When LiYPtSn [F-43m, cubic] is calculated with r2SCAN, the formation energy is -1.0 eV per atom. We ran PBEsol energies in the five-frequency model on dilute Sb in Ag (400 °C, −1.4 GPa) (remark: positive pressure is hydrostatic tension) and found that its activation energy of the solute's diffusion is 1.71 eV. When C-doped Al14Ga31In3N48 under −0.8% strain is calculated with HSE (32% exact exchange), the energy over the unstrained binaries is 47 meV per cation. We ran r2SCAN on ditantalum boride (Ta2B) [I4/mcm, tetragonal] and found that its density is 15.19 g/cm³, its energy above competing phases is 31 meV/atom, its cohesive energy is 7.95 eV/atom and its states at Fermi level is 0.44 per eV per atom. Experimentally, it has a density of 15.18 g/cm³ (C16, tetragonal, calculated from the unit cell). When CaScGa [I4/mmm, tetragonal] is calculated with PBE, the density is 3.25 g/cm³, the energy above competing phases is 70 meV/atom, the cohesive energy is 3.26 eV/atom and the states at Fermi level is 0.28 per eV per atom. We ran r2SCAN on KIrB [P6_3/mmc, hexagonal] and found that its volume is 19 Å³ per atom. When indium trihydroxide (In(OH)3) [Cc, monoclinic] is calculated with r2SCAN, the volume is 9 Å³ per atom. We ran r2SCAN+U on Ba2MnFeO6 [Fm-3m] and found that its formation energy is -2.3 eV per atom. We ran effective-mass theory with HSE06 parameters and dopant level on Ge-doped GaAs (1.3×10¹⁴ cm⁻³) under +0.315% strain and found that its binding energy is 29.0 meV and its rms radius is 3.42 nm. We ran r2SCAN on Si: silicon with 3 C and 2 N added, structure 0bda83 and found that its energy from the start is -5.71 eV. When the (102) surface plane of ordered PtCd0.5Zn0.5 [P4/mmm, tetragonal] is calculated with PBE, the work function is 4.8 eV. When the (111) surface plane of ScIrSb [F-43m, cubic] is calculated with RPBE, the adsorption energy of H by RPBE is -0.74 eV, the adsorption energy of CH3 by RPBE is 0.44 eV and the adsorption energy of H less that of CH3 by RPBE is -1.18 eV. We ran r2SCAN on Al2H3F3 [P1, triclinic] and found that its density is 2.40 g/cm³, its energy above competing phases is 37 meV/atom and its cohesive energy is 4.04 eV/atom. We ran r2SCAN on Er2Co2Tl [Cmmm, orthorhombic] (remark: 4f moments left out) and found that its net magnetic moment is 0.0 μB per atom. We ran r2SCAN on the (110) surface plane of aluminium monoxycarbide (Al2CO) [Pmc2_1, orthorhombic] and found that its ionisation energy by the slab's functional is 5.87 eV and its electron affinity by the slab's functional is 2.87 eV. When LaScMg2 [Fm-3m, cubic] (ion: H, by: interstitial) is calculated with the learned potential PET-MAD (on structures that it relaxed and DFT didn't), the migration barrier for interstitial H, by a learned potential is 0.31 eV and the migration barrier for interstitial H in all three directions, by a learned potential is 0.32 eV.